Computed values

Task: estimate the RPBE on rescaled r2SCAN geometries result for P<sub>i</sub> migration in molybdenum disilicide in I4/mmm, No. 139 (pathway passes through substitutional P on the Si site, with the Si atom kicked out) (remark: not checked against measurements).
Answer: migration barrier for diffusion along [001] (without zero-point energy) 1.25 eV and migration barrier for diffusion along [001] (with zero-point energy from r2SCAN) 1.23 eV